Calculated properties

GGA-PBEsol predicts that the band of the Hf-O stretch of OH bonded to Hf and Mo (mixed with the skeletal bend at Mo bonded to Cl and four O; Hf-O stretch of O bonded to Hf and Mo; one mode per cell) at the reacting site after the step O-H* + MoO2Cl2 → O-MoO2Cl* + HCl on amorphous HfO$_{2}$ surface model (OH coverage = 6.7 nm⁻²) (A$_{cell}$ = 1.2 nm²) (remark: such values missed their lab check in r2SCAN+rVV10; one small patch, and a learned potential made the glass; the product may have lower forms; less sure, as it couples to atoms that were held) has a harmonic frequency of 367 cm^-1.
r²SCAN ΔSCF predicts that the O atom (of those within 4 Å) whose 1s level changes most at interstitial H (charge -1) in amorphous In-Ga-Zn-O (In:Ga:Zn = 1:4:1) (remark: not checked against measurements; a learned potential made the glass; without the cell's charged background, about 0.2 eV higher per unit of positive charge; some sites include a lasting rearrangement of the glass; most sites probably have a lower form) has an average O 1s binding energy of the 4 sites bonded to 1 In and 2 Ga minus the average for O in the defect-free film of -0.52 eV and an average O 1s chemical shift for oxygen bonded to 1 In, 2 Ga and 1 Zn (4 sites, relative to the mean oxygen binding energy in the defect-free film) of -0.22 eV.
HSE06 hybrid DFT gives H$_{i}$–Y$_{Al}$ in sapphire (alumina) (lowest formation energy configuration for each q) (remark: not checked against measurements) a ΔE$_{f}$ (q = -1, E$_{F}$ = E$_{VBM}$) at a hydrostatic volume change ΔV/V$_{0}$ = -1.5% of 445 meV, a ΔE$_{f}$ (q = -1, E$_{F}$ = E$_{VBM}$) at a hydrostatic volume change ΔV/V$_{0}$ = +1.5% of -434 meV, a change in defect formation energy at -2% biaxial strain in the (001) plane for charge state -1, with the Fermi level at the VBM of 1106 meV, a change in defect formation energy at +2% biaxial strain in the (001) plane for charge state -1, with the Fermi level at the VBM of -1268 meV, a formation enthalpy change of the defect in charge state -1 with uniaxial loading along [100] to -1% strain, preferred orientation, Fermi energy at the valence-band edge of 186 meV and a formation enthalpy change of the defect in charge state -1 with uniaxial loading along [100] to +1% strain, preferred orientation, Fermi energy at the valence-band edge of -229 meV.
transition-state theory on HSE06-D3(BJ)//r²SCAN+rVV10 gives the reaction AsH3(g) → AsH2* + H* (dissociative adsorption; AsH2 goes to the Ga atom and H to the As atom) at two top atoms that face each other across a trough (bare Ga and bare As) on clean (110)-oriented GaAs surface (lateral cell area of 1.35 nm²) (remark: r2SCAN+rVV10 missed its lab check on barriers) a log rate (base 10, s⁻¹ per free site) with the gas at 1 Torr as the initial state, at 550 °C of 4.6, a log rate (base 10, s⁻¹ per free site) with the gas at 1 Torr as the initial state, at 700 °C of 4.3, a common logarithm of the rate constant in s⁻¹ for the adsorbed reactant to cross the barrier at 400 °C of 9.4, a common logarithm of the rate constant in s⁻¹ for the adsorbed reactant to cross the barrier at 550 °C of 9.9 and a common logarithm of the rate constant in s⁻¹ for the adsorbed reactant to cross the barrier at 700 °C of 10.3.
G0W0@ωB97X-D3(BJ)//ωB97X-D3(BJ) gives gaseous SiFBrI (name: bromofluoroiodosilyl radical) (remark: not checked against measurements) a binding energy of occupied level 13, counted from the highest, with levels of like energy grouped of 24.9 eV and a binding energy of occupied level 14, counted from the highest, with levels of like energy grouped of 37.6 eV.
ωB97M-V//ωB97X-D3(BJ) gives the gas-phase addition W((CH$_{3}$)$_{3}$CN)2(N(CH$_{3}$)$_{2}$)2 + H$_{2}$O → W((CH$_{3}$)$_{3}$CNH)((CH$_{3}$)$_{3}$CN)(N(CH$_{3}$)$_{2}$)2(OH) (remark: not checked against measurements) a Δ$_{r}$H(298 K) of -47.6 kJ/mol, a reaction free energy ΔG at 100 °C and 1 bar of 16.4 kJ/mol, a reaction free energy ΔG at 200 °C and 1 bar of 32.9 kJ/mol, a reaction free energy ΔG at 300 °C and 1 bar of 49.0 kJ/mol and a reaction free energy ΔG at 400 °C and 1 bar of 64.9 kJ/mol.
rev-vdW-DF2 gives a bilayer of GaSe-type Ga2SSe (S-Ga-Ga-Se from the bottom) on GaSe-type Ga2SSe (Se-Ga-Ga-S from the bottom) in AbbA BccB stacking (sites lettered from the bottom, anions in capitals) (remark: not checked against measurements; sensitive to the choice of valence shells) a vertical distance between the nearest atomic planes of adjacent layers of 3.092 Å.
RPBE on rescaled r²SCAN geometries predicts that mode I cleavage on (100) in dititanium nitride (space group P4$_{2}$/mnm) (anti-rutile-type structure, cut between atomic planes 0.46 Å apart, with Ti outermost on both sides) (remark: not checked against measurements) has a relaxed cleavage energy (sum over both faces, 1×1 cell) of 5.05 J m⁻², an ideal work of separation W$_{sep}$ to create two unrelaxed surfaces of 5.74 J m⁻² and a rigid-block cohesive strength estimated at the separation of maximum traction in r2SCAN of 32.4 GPa.
r²SCAN molecular dynamics predicts that one impact of a neutral 25 eV Ne atom on F- and NH-containing amorphous Si$_{3}$N$_{4}$ after atomic rearrangement (normal incidence, impact parameter 1.77 Å to H (0.7 Å above the top) and 1.30 Å to N (at the top), slab at 0 K, depths below the host's highest atom, negative above it) (remark: one trajectory, not a mean; a learned potential made the glass) has a projectile depth at 26.5 fs of 0.34 Å, a projectile depth at 36.4 fs of 0.42 Å, a projectile depth at 53.6 fs of 0.19 Å, a projectile depth at 70.6 fs of -0.23 Å, a projectile depth at 88.8 fs of -0.95 Å and a projectile depth at 106.4 fs of -1.87 Å.
r2SCAN meta-GGA gives C at the Σ3 (112)[1-10] symmetric tilt grain boundary in fcc Ir (interstitial, 5.52 solute atoms per nm²) (remark: the solute changed the boundary's structure) a shortest carbon-iridium distance of 1.97 Å, a Q$_{Bader}$ of solute C of -0.48 e and a solute-induced expansion normal to the boundary (relative to the clean boundary) of 0.31 Å.
DD-PBE0 on HSE06 geometries gives the point defect Ag$_{Si}$ in 3C-silicon carbide (3C polytype, charge -1, spin 1, about C3v symmetry, nucleus: Si with 4 C at 1.82 to 1.89 Å, 1.82 Å from the atom with the most spin, mean of 3 alike) a net unpaired spin inside the atomic Voronoi polyhedron of 0.002 electrons.
PBE0-D3(BJ)/SMD//B3LYP-D4 predicts that the aqueous cleavage of the Si-H bond of Si-H at a corner of a ten-atom cage cut from silicon and capped with H, as on a (111) face (a cluster model of silicon) by acid hydrolysis with H3O⁺ (3 additional explicit water molecules, 1 M etchant, direct pathway without adduct formation) (remark: this method missed its lab check; probably too high, as the hydronium must stay beside the bond) has a Gibbs free energy of the reactant complex relative to the separated reactants at 25 °C of 28.5 kJ/mol, a ΔG(separated reactants → TS) at 25 °C for Si–H rupture accompanied by Si–O formation and 2 H transfers of 174.2 kJ/mol and a relative free energy of the product complex (PC) at 25 °C, with the sum of the isolated reactants set to zero of 2.0 kJ/mol.
harmonic transition-state theory on r²SCAN+rVV10//rev-vdW-DF2 predicts that scission of surface-bound Co(CO)$_{3}$(NO) into surface-bound Co(CO)$_{3}$ and NO on the Co/Si termination of CoSi$_{2}$(110) (remark: the same calculation in rev-vdW-DF2 missed its lab check on barriers; the saddle has no imaginary mode on a rigid slab; it probably has a faster way to split) has a log10 of the reverse reaction rate per site in s⁻¹ at unit coverages and 300 °C of 7.4 and a log10 of the fraction of gas-phase collisions with the surface that lead to reaction at 300 °C of 0.0.
r2SCAN meta-GGA gives Be on Ga's site next to Si on Ga's site in beta-Ga2O3 (space group C2/m) (charge 0, on the Ga site with 4 O at 1.84 to 1.87 Å, atom: Si with 4 O at 1.64 to 1.67 Å, part of the defect) a net Bader charge on Si in the ground state of 3.20 e.
harmonic transition-state theory on r²SCAN+rVV10//rev-vdW-DF2 predicts that the reaction RhCp(CO)2* + H* → Rh(CO)2* + CpH* on Rh(211) precovered with 11.2 H per nm² (lateral cell area: 1.78 nm²) (remark: the same calculation in rev-vdW-DF2 missed its lab check on clean surfaces' barriers; an adsorbate's ring lies on the surface, and has nearly left its metal; the barrier may be too low, as DFT didn't follow the whole path; DFT didn't follow the whole path; the slab's lower magnetic state isn't used; may be too fast, as any rise to the separated fragments isn't counted) has a log10 of the forward reaction rate per site in s⁻¹ at unit coverages and 200 °C of 4.7, a log10 of the forward reaction rate per site in s⁻¹ at unit coverages and 300 °C of 6.2 and a log10 of the forward reaction rate per site in s⁻¹ at unit coverages and 400 °C of 7.2.
r²SCAN ΔSCF on r²SCAN+rVV10 geometries gives an N atom (bonded to 2 C and Hf, and to Ti of the surface; one of 3 alike) of intact adsorbed Hf(NEtMe)4 on pristine TiN (100) facet (adsorbed at an areal density of 0.56/nm²) (remark: its lab check passed, but had no case like this; the hole is probably overscreened in this small cell) a N 1s core-level binding energy relative to E$_{F}$ (calibrated against one experimental peak) of 399.18 eV, a N 1s binding energy shift relative to the substrate peak of 1.96 eV and a N 1s final-state shift vs. the substrate line of 1.17 eV.